Calculated properties

PBE0-D3(BJ)//ωB97X-D3(BJ) gives the gas-phase dissociative ionization e⁻ + GaMe2(tBu) → GaMe(tBu)⁺ + CH3 + 2 e⁻ (remark: not checked against measurements) a thermochemical reaction threshold ΔE(0 K) of 8.79 eV.

ωB97M-V//ωB97X-D3(BJ) predicts that the gas-phase dissociative electron attachment e⁻ + SiHMe3 → SiHMe2 + CH3⁻ (remark: not checked against measurements) has a thermochemical reaction threshold ΔE(0 K) of 3.90 eV.